We ran r²SCAN and r²SCAN+rVV10 on WMoTe2Se2 (P-6m2) and found that its ε(0) is 14.7.
When Ba3Sn2 (P43212) is calculated with DFT-r2SCAN, the ε(0) is 27.9.
When Na2PdH4 (I4/mmm) is calculated with DFT-r2SCAN, the ε(0) is 6.6.
When Yb2Ru2O7 (Fd-3m) is calculated with PBEsol+U, the ε(0) is 19.2.
When ordered CuIn0.5Al0.5S2 (I-42m) is calculated with DFT-r2SCAN, the ε(0) is 9.4.
We ran r²SCAN+U and HSE06 on Y2MnF8 (C2/m) and found that its ε(0) is 12.6.
When Bi2(SeO4)(TeO3)2 (C2/c) is calculated with DFT-r2SCAN, the ε(0) is 17.1.
We ran DFT-r2SCAN on Sr2YAlS5 (Cmc21) and found that its ε(0) is 12.1.
We ran DFT-r2SCAN on CsReOF6 (P21/c) and found that its ε(0) is 6.1.
We ran DFT-r2SCAN on Tl4CdV5O15Cl (P4) and found that its ε(0) is 19.5.
When Ba2ZnMoO6 (Fm-3m) is calculated with DFT-r2SCAN, the ε(0) is 38.6.
When Sr7Zr(BO3)6 (R-3) is calculated with DFT-r2SCAN, the ε(0) is 10.8.
When Ba2ZrF8 (Pnma) is calculated with DFT-r2SCAN, the ε(0) is 10.3.
Experimentally, Mg2TiO4 (Fd-3m) has a static permittivity of 16 (ceramic). When normal spinel magnesium orthotitanate is calculated with DFT-r2SCAN, the ε(0) is 9.6.
When Ba3Sc4O9 (R-3) is calculated with DFT-r2SCAN, the ε(0) is 25.6.
We ran DFT-r2SCAN on MgBeSi2P4 (I-4) and found that its ε(0) is 10.2.
We ran DFT-r2SCAN on RbIn3Cr2O8(OH)6 (R-3m) and found that its ε(0) is 6.9.
When Al4GeO8 (C2/m) is calculated with DFT-r2SCAN, the ε(0) is 8.3.
When EuI2 (P21/c) is calculated with r²SCAN+rVV10 and HSE06, the ε(0) is 7.7.
When ordered Hf0.25Zr0.75O2 (I-42m) is calculated with DFT-r2SCAN, the ε(0) is 63.6.
We ran r²SCAN+U and HSE06 on YCrTeO6 (P-31c) and found that its ε(0) is 11.8.
When BaSrSi (Pnma) is calculated with DFT-r2SCAN, the ε(0) is 26.9.
When VMoO5 (vanadyl molybdate) (Cm) is calculated with r²SCAN+U and HSE06, the ε(0) is 26.6.
We ran DFT-r2SCAN on InNbO3 (R-3) and found that its ε(0) is 23.0.